Simulation summary

When a neutral Cr-on-Au antisite in AuCrS2 in R-3m (32-atom cell) is calculated with GGA-PBEsol, the average outward breathing displacement of the defect's nearest neighbours is -0.029 Å and the max. displacement of host atoms is 0.171 Å.
When the (001) surface of Ag in Fm-3m (12.2 Å film) is calculated with GGA-PBEsol, the E_surf is 1.10 J m⁻². When Ag (Fm-3m) is measured, the mean surface energy is 1.14 J/m².
We ran GGA-PBE on VNbO₄(010) in P2₁/c (film thickness 9.4 Å) and found that its computed band gap is 0.00 eV.
We ran GGA-PBEsol on Pt3AuAg in P-1 and found that its computed band gap is 0.00 eV.